Calculated properties

Compound & Case & Theory & Remark & Result \\
\hline
a-SiO$_{2}$ with an OH site density of 4.1 sites/nm² & reaction O-[C3H9Si]* + Co(iPr-amd)2 → O-Co(iPr-amd)* + [C3H9Si]iPr-amd (Co(iPr-amd)2 = bis(N,N'-diisopropylacetamidinato)cobalt) at a full inhibitor layer of (dimethylamino)trimethylsilane (bound by SiMe3(NMe2) + H* → SiC3H9* + C2H7N; 2.8 per nm²), lateral cell area: 1.45 nm² & ωB97M-V//r²SCAN+rVV10 & not checked against measurements; one patch of a glass that a learned potential made; the slab has a lower form & final-state energy with products adsorbed, relative to reactants at infinite separation 1.09 eV \\
W(110), with half a layer of O in threefold hollows (2×1) & reaction HfCl4 → HfCl3* + Cl* at a full inhibitor layer of aniline (bound by aniline → C6H6N* + ½ H2; 3.5 per nm²), 1.70 nm² cell & r²SCAN+rVV10 & not checked against measurements & final-state energy with products adsorbed, relative to reactants at infinite separation 0.45 eV \\
hydroxylated wurtzite ZnO(0001), with 5.6 bridging OH per nm² & reaction O-[C3H9Si]* + HfCl4 → O-HfCl3* + [C3H9Si]Cl at a full inhibitor layer of (dimethylamino)trimethylsilane (bound by SiMe3(NMe2) + H* → SiC3H9* + C2H7N; 2.8 per nm²), 1.44 nm² cell & ωB97M-V//r²SCAN+rVV10 & not checked against measurements; the polar slab has an unscreened field & reaction energy from the separated reactants to the separated products -1.58 eV \\
a-Al$_{2}$O$_{3}$ with an OH site density of 7.2 sites/nm² & reaction SiCl4 → SiCl3* + Cl* (with one of the surface's OH pulled off it and onto the Si in the product's settled form, so that the unit has no bond to the surface), lateral cell area: 1.11 nm² & ωB97M-V//r²SCAN+rVV10 & not checked against measurements; a product has no bond to the surface, and might desorb; one patch of a glass that a learned potential made; other bonds change too; the slab has a lower form & reaction energy with the products still adsorbed and the surface annealed, referenced to the separated reactants -1.26 eV \\